When an unsupported 6-cation-layer Hf₀.₅Zr₀.₅O₂ (001) slab cleaved from the monoclinic P21/c phase (alternating Hf/Zr layers, coverage of 1 H₂O per 27 Å² surface cell on each side) is calculated with r2SCAN+rVV10 (remark: not checked against measurements), the surface stress along the cell's 5.11 Å edge (positive if tensile) is 0.32 N/m, the surface stress perpendicular to the cell's 5.11 Å edge (positive if tensile) is 1.49 N/m and the magnitude of the shear surface stress along the cell's 5.11 Å edge is 0.66 N/m.
We ran r2SCAN+rVV10 on the reaction Ge-H* + Si2H6 → Ge-SiH2(SiH3)* + H2 on Si₀.₅Ge₀.₅(100)(2×1) at 1 ML H coverage (one H on each dimer atom) (slab cell with a surface area of 1.22 nm²) (remark: not checked against measurements; one random arrangement of the alloy) and found that its reaction energy (from the separated reactants to the adsorbed products) is -0.47 eV, its reaction energy (from the separated reactants to the separated products) is -0.45 eV and its desorption energy of the gaseous product is 0.01 eV.
When F-substituted m-HfO₂(1̄11), initially bare, with 10.7 O per nm² removed and 2 F added for each (A = 1.31 nm² per surface cell) is calculated with r2SCAN+rVV10 (remark: a rebuilt layer, which a real surface needn't reach), the mean Bader charge before the modification (lifted surface Hf bonded to 6 F of the added atoms) is 2.69 e and the mean Bader charge after the modification (lifted surface Hf bonded to 6 F of the added atoms) is 2.87 e.
When the aqueous cleavage of the Ge-Ge bond of Ge(SiH3)2(OH)-GeH3 (a cluster model of SiGe) by water (3 further explicit waters, in pure water, an alternative to the lowest path found, direct path with no adduct) is calculated with ωB97M-V/SMD//B3LYP-D4 (remark: this method missed its lab check; the vibrations don't confirm a saddle; ωB97M-V's barriers for Ge and SiGe are far above those from measured etch rates), the Gibbs energy barrier at 25 °C (largest rise from the reactants or any minimum reached first) is 145.3 kJ/mol.
We ran HSE06 on r2SCAN+rVV10 geometries on wurtzite Ga₀.₇₅Sc₀.₂₅N with 16.7% B on the cation sublattice (fully relaxed, single Ga₂₈Sc₁₂B₈N₄₈ SQS) (remark: this method missed its lab check) and found that its computed band gap (counting any defect levels) is 3.40 eV.
We ran r²SCAN on a peroxide center from intrinsic hole trapping (q = +2) in amorphous indium-gallium-zinc oxide with a metal atom ratio of 2:1:1 (within a few Å of a VBM O site, initial bond lengths: O–Zn 1.90 Å, O–Ga 1.97 Å, O–In 2.05 Å) (remark: a learned potential made the glass; not checked against measurements, and a related check on crystals missed; a single hole may be bound too weakly; one site in one model; the holes would rather be in the valence band) and found that its effective correlation energy U is 0.03 eV.
When B substituting for W in an off-center position in W (tungsten) (Im3̄m, cubic) is calculated with RPBE + defect scattering theory (remark: spin-orbit coupling would change it), the residual resistivity in the dilute limit is 10.0 μΩ cm per at.%.
When osmium substituting for zirconium in monoclinic zirconium dioxide (total magnetic moment 1 μB for q = -3 and 0 μB for q = -4, metastable configuration at q = -3) is calculated with r²SCAN (remark: one charge is never the lowest (negative U)), the mass-weighted displacement ΔQ between the charge states (-3/-4) is 1.82 amu^½ Å and the largest displacement of an atom between the charge states (-3/-4) is 0.13 Å.
When the oxygen self-interstitial neighboring aluminum substituting for gallium in InGaZnO₄ (IGZO) (P2/m, monoclinic) (Ga and Zn ordered in rows, charge +1, spin 1/2, about Cs symmetry, nucleus: Ga with 5 O at 1.89 to 2.06 Å, 4.28 Å from the atom with the most spin) is calculated with r2SCAN on HSE06 geometries, the quadrupole coupling eQVzz/h of ⁶⁹Ga is 14.0 MHz and the net spin on the atom (in its Voronoi cell) is 0.000 electrons.
We ran HSE06 ΔSCF on r2SCAN+rVV10 geometries on an O atom (in C6H20GeHfN3O3; bonded to Ge and Hf; accepting an H bond from O) of the adsorbed product of the step Ge-O-H* + Hf(NMe2)4 → Ge-O-Hf(NMe2)3* + HNMe2 (earlier: GeCl4 binds at O-H and loses Cl as HCl, then H2O replaces the grafted group's Cl with OH, releasing HCl (three times)) on SiO₂(101) (α-cristobalite, single SiOH: 4.9 nm⁻²) (adsorbate coverage of 0.61 per nm²) (remark: not checked against measurements; the product may have lower forms) and found that its core-level O 1s binding-energy shift (relative to O bonded to 2 H in gaseous H2O) is -3.59 eV.
We ran scalar-relativistic ωB97M-V on an isolated neutral He–Cd atom pair (lowest-energy electronic solution found, vs. two non-interacting atoms) (remark: not checked against measurements) and found that its interaction energy (0.3 Å apart) is 848.0 eV, its interaction energy (0.35 Å apart) is 585.3 eV, its interaction energy (0.4 Å apart) is 412.3 eV, its interaction energy (0.45 Å apart) is 297.1 eV, its interaction energy (0.5 Å apart) is 219.1 eV and its interaction energy (0.6 Å apart) is 127.1 eV.
We ran r2SCAN ΔSCF on r2SCAN+rVV10 geometries on an N atom (in C2H6N; bonded to 2 C, and to Al of the surface) of the adsorbed product of the step Hf(NMe2)4 → Hf(NMe2)3* + NMe2* on clean Al(111) surface (adsorbate coverage of 0.91 per nm²) (remark: not checked against measurements; the product may have lower forms) and found that its core-level N 1s binding-energy shift (relative to N bonded to 2 C and Hf in gaseous Hf(NMe2)4, after adding the adsorbate-free surface's work function) is -1.26 eV, its initial-state part of the N 1s shift (relative to N bonded to 2 C and Hf in gaseous Hf(NMe2)4, after adding the adsorbate-free surface's work function) is 0.69 eV and its final-state (screening) part of the N 1s shift (relative to N bonded to 2 C and Hf in gaseous Hf(NMe2)4, after adding the adsorbate-free surface's work function) is -1.95 eV.
When a Ga atom (bonded to 4 O at 1.80 to 1.85 Å) in amorphous In-Ga-Zn oxide (In:Ga:Zn = 1:3:2) (defect-free, quenched sample 7) is calculated with r2SCAN with semicore states (remark: such values missed their lab check; a learned potential made the glass), the quadrupole coupling C_Q of ⁷¹Ga is -10.0 MHz.
When the bond scission of adsorbed CH₃CHCH₂ that gives CH₂CHCH₂* and H* on nickel (111) is calculated with RPBE//rev-vdW-DF2, the activation barrier from the adsorbed reactant is 0.60 eV and the energy of the transition state relative to the gas-phase reactant is 0.55 eV.
When an In atom (bonded to 5 O; to 6 O without the defect; 2.54 Å from the defect) at an O vacancy (charge +2; the missing O was bonded to 3 In; nearest metals In at 2.1 Å, In at 2.3 Å, In at 2.5 Å, In at 2.9 Å and In at 3.4 Å) in amorphous 10:1:1 indium-gallium-zinc oxide is calculated with LAK on r2SCAN geometries (remark: such values missed their lab check, which had only other elements; a learned potential made the glass), the quadrupole coupling C_Q of ¹¹⁵In is 277 MHz.
We ran HSE06-D3(BJ)//r2SCAN+rVV10 on H2 adsorbed on AlN(0001), with NH2 on three in four of the top Al atoms and NH3 on the rest, carrying the product of N-H* + MoO2Cl2 → N-MoO2Cl* + HCl (1.00 nm² cell) (remark: not checked against measurements; the polar slab has an unscreened field; the precursor's own reaction is doubtful; the reference surface relaxed to a lower form) and found that its molecular adsorption energy (negative if bound) is -0.11 eV.